Calculated properties

| crystal | symmetry | case | theory | remark | result |
|---|---|---|---|---|---|
| Zn2Ag3Ta | P4/mmm, No. 123 | - | HSE06 hybrid DFT | - | cell volume per atom 16.5 Å^3/atom |
| ordered Cs0.5Rb0.5VAs2 | F-43m, No. 216 | - | DFT (PBEsol) | - | cell volume per atom 35.6 Å^3/atom |
| cristobalite-type boron arsenate | - | (110)-plane biaxial strain: +1.2% | DFT-LDA | - | energy relative to the unstrained structure 1.198 meV per atom; direction-averaged in-plane stress σ_ip (positive for tension) 1.486 GPa |
| Zn2Cu4Y | I4/mmm, No. 139 | (001)-plane biaxial strain: +2.25% | DFT (PBEsol) | - | cell volume per atom 14.6 Å^3/atom |
| ordered PbSe0.5Te0.5 | P-6m2, No. 187 | - | r2SCAN+SOC | - | cell volume per atom 39.5 Å^3/atom |
| ZnInTlMgF6 | F-43m, No. 216 | - | AM05+U | - | m_e* 0.43 m_e |
| RuNiPd8V2 | C2/m, No. 12 | +1.6% uniaxial deformation along [010] | HSE06 hybrid DFT | - | density of states N(E) averaged over approximately E_F ± 0.4 eV 0.696 states/eV per atom; energy relative to the unstrained structure 1.656 meV per atom; uniaxial normal stress (compression negative) 2.221 GPa |
| SnGeTiO6 | P312, No. 149 | - | SOGGA11 | - | cell volume per atom 10.7 Å^3/atom |
| Al3CuSb2Te2 | P-4m2, No. 115 | - | r2SCAN meta-GGA | - | minimum optical phonon frequency ω_min at the Γ point (imaginary modes negative) 51.63 cm^-1 |
| Sr2AlBiO6 | I4/m | - | RPA@r2SCAN | doubtful: it includes the strain energy of another functional's geometry | enthalpy of formation -2.52 eV/atom |
| infinite-layer SrCuO2 | P4/mmm | +6.75% shear strain between [110] and [001] | PBEsol+DMFT | - | largest screened d-shell local moment in the paramagnetic phase 0.164 μ_B; maximum equal-time d-shell moment 0.749 μ_B; mass enhancement factor 1.591 |
| ordered In0.75Ga0.25P0.75As0.25 | Cm, No. 8 | (001)-plane biaxial strain: -1.2% | r2SCAN meta-GGA | - | cell volume per atom 24.6 Å^3/atom |
| ZnTiSi | Cmcm, No. 63 | - | DFT (PBEsol) | - | theoretical band gap E_g 0.00 eV |
| KICl | Cm, No. 8 | - | WC | - | theoretical band gap E_g 1.90 eV |
| BaSrLuAsO6 | F-43m | - | r2SCAN meta-GGA | - | a-axis lattice constant 8.053 Å; density 7.259 g/cc; avg. NN distance r_NN 2.083 Å |
| PbLi2GeSe4 | I-42m, No. 121 | - | DFT-LDA | - | directional harmonic mean hole mass ⟨1/m_h*⟩⁻¹ 0.472 m_e |
| BiYMn2O6 | R3, No. 146 | lattice fixed to that of Mg2YBiO6 | r2SCAN+rVV10 | - | maximum local spin moment 3.901 μ_B |
| LiRb2Sb | F-43m, No. 216 | - | DD-RSH-CAM | - | theoretical band gap E_g 1.49 eV |
| Ag5MgSr | I-4m2, No. 119 | -0.75% uniaxial deformation along [001] | HSE06 hybrid DFT | - | theoretical band gap E_g 0.00 eV |
| IrDySi3 | I4mm, No. 107 | -1% uniaxial deformation along [100] | r2SCAN meta-GGA | - | theoretical band gap E_g 0.00 eV |
| ScBi2SbS6 | P1 | - | DFT-LDA | - | theoretical direct gap E_g,dir 1.641 eV |
| Mn4NiCo3 | Im-3m, No. 229 | - | HSEsol | - | cell volume per atom 12.2 Å^3/atom |
| Hg2CdS3 | Cmc21, No. 36 | - | r2SCAN+D4 | - | directional harmonic mean hole mass ⟨1/m_h*⟩⁻¹ 0.170 m_e |
| FeF4 | Cmmm | +1.5% uniaxial strain along [100] | HSE06 hybrid DFT | not the ground state | net magnetic moment μ 0.00 μB/atom |